formula; symmetry; system; method; remark; average nearest-neighbor outward relaxation at the defect site [angstrom]; greatest distance moved by any host atom [angstrom]
AlIn₅As₆; R3; neutral arsenic-site vacancy (V_{As}) (site 3 of 4), 48-atom cell; r2SCAN; -; -0.222; 0.457
CoRuVSi₃; R3m; neutral cobalt-site vacancy (v_{Co}), 24-atom cell; r2SCAN; -; 0.022; 0.446
Ba₄Sb₃; I4̄3d; neutral barium-site vacancy (V_{Ba}), 28-atom cell; r2SCAN; -; -0.018; 0.516
In₂Pd₅Sc; I4/mmm; neutral indium on the scandium site (In_{Sc}), 32-atom cell; r2SCAN; -; 0.011; 0.054
SnZrHfN; P6̄m2; neutral tin on the zirconium site (Sn_{Zr}), 32-atom cell; r2SCAN; -; 0.282; 0.284
In8P5As3; P3m1; neutral As vacancy (site 2 of 3), 48-atom cell; r2SCAN; -; -0.273; 0.423
MgCu5; P6/mmm; neutral Cu vacancy (8-fold site), 36-atom cell; r2SCAN; -; -0.082; 0.133
Zn2PBr; I-42d; neutral Zn vacancy, 32-atom cell; r2SCAN; -; -0.688; 1.222
Zn₂CdMg₂Se₅; P1; neutral zinc on the selenium site (Zn_{Se}) (next to 1 Cd and 3 Mg), 30-atom cell; PBEsol; -; 0.095; 0.207
ZnCu₃Mg₂; P6₃/mmc; neutral zinc on the copper site (Zn_{Cu}), 36-atom cell; r2SCAN; -; 0.022; 0.036
NbAlO₄; F4̄3m; neutral aluminum on the niobium site (Al_{Nb}), 24-atom cell; r2SCAN; -; -0.085; 0.085
Pt7Al; Fm-3m; neutral Al vacancy, 32-atom cell; r2SCAN; -; 0.000; 0.004
Al₃InP₃As; Pmm2; neutral phosphorus on the indium site (P_{In}), 32-atom cell; r2SCAN; -; -0.086; 0.125
CuPd₄Sr₂Si₃; P4̄m2; neutral copper on the silicon site (Cu_{Si}) (5-fold site), 30-atom cell; r2SCAN; -; 0.136; 0.342
NiCr₄InSe₈; F4̄3m; neutral selenium-site vacancy (V_{Se}) (next to 3 Cr and 1 Ni), 28-atom cell; PBEsol; doubtful; 0.231; 0.616
Sc₇Ge₂Te₂; Imm2; neutral tellurium on the germanium site (Te_{Ge}), 33-atom cell; r2SCAN; -; 0.086; 0.144